DFT results

At the LDA level, cubic CrMoV2 [Fm-3m, #225] (under uniaxial strain of +1.5% in the [110] direction) shows a calculated band gap of 0.00 eV. At the mTASK level, Mg2CdZn3Te6 [P3m1] (+1.6% biaxial strain in the (0001) plane) shows a calculated band gap of 2.45 eV. At the HSE06 level, tetragonal AlCa3O4F [I4/mcm, #140] (with the lattice vectors of Sr3AlO4F) shows a calculated band gap of 4.95 eV. According to PBEsol, chalcopyrite SnMgAs2 [I-42d, #122] has a calculated band gap of 0.47 eV. According to r²SCAN, BaCaIn2Al2Te8 [P422] (-3% biaxial strain in the (001) plane) has a calculated band gap of 0.90 eV. According to LDA, monoclinic SrH2Se2 [C2/m, #12] has a calculated band gap of 2.50 eV. According to r2SCAN+rVV10, trigonal MnHf3P4 [P3m1, #156] has a calculated band gap of 0.00 eV. At the HSE06 level, CdHfO3 [R-3] (+2.4% biaxial strain in the (10-10) plane, other dimensions held) shows a calculated band gap of 4.23 eV. According to PBEsol+SOC, Ti4IrAg [P4/mmm] (at 4 GPa) has a calculated band gap of 0.00 eV. At the OFR2 level, Sc3ZrO [Pm-3m] (on the lattice of Y3ZrO) shows a calculated band gap of 0.00 eV. According to rVV10, tetradymite-type Bi2Te2Se [R-3m] (+1.8% shear strain between [11-20] and [1-100]) (remark: doubtful: the gap is so narrow that the bands may be crossed or inverted) has a calculated band gap of 0.06 eV. As measured, unstrained Bi2Te2Se (R-3m) has a band gap of 0.29 eV (maximum of Bi2Te3-Bi2Se3 alloy series, near this composition). At the DD-PBE0 level, tetragonal Sr4SbPBr2 [I-4m2, #119] shows a calculated band gap of 2.11 eV. According to HSE06, BaCaSi [Pnma] has a calculated band gap of 0.67 eV. According to SG4, MgZnRh2N2 [P4/mmm] has a calculated band gap of 0.00 eV. At the r2SCAN+D3(BJ)-ATM level, tetragonal TaNa2RbSe4 [I-42m, #121] shows a calculated band gap of 2.37 eV. At the sX-LDA level, monoclinic Cd2K2OSe2 [C2/m, #12] ((010) in-plane biaxial strain of +3%) shows a calculated band gap of 1.84 eV.